Simulation summary

- CsZnInTe3 in C2/c, (001)-oriented surface: r2SCAN meta-GGA ionization energy 4.6 eV
- CsXeF5 in Pnma, (101)-oriented surface: r2SCAN+rVV10 surface energy σ 0.3 J/m2
- In2Ta4O11 in R-3c, (10-14)-oriented surface: r2SCAN meta-GGA ionization energy 5.1 eV
- CuMg5O6 in C2/m: r2SCAN+U modulus of rigidity (G) 103 GPa, E-modulus 256 GPa